First-principles data

* bare W(110) surface, surface W atom (bonded to 10 W, and to C of the adsorbate; level with the adsorbate-free surface's top heavy atom) beside intact adsorbed aniline, adsorbate coverage of 0.88 per nm²: PBEsol ΔSCF on r2SCAN+rVV10 geometries (remark: its lab check passed, but had no case like this) BE(W 4f7/2) relative to the Fermi edge with single-line experimental calibration 31.19 eV, ΔEB(W 4f7/2) relative to the substrate line -0.21 eV